Calculated properties

When Pt3AgRu4 [P2/m] is calculated with PET-OMat-S (machine-learned potential), the volume is 14.9 Å3/atom.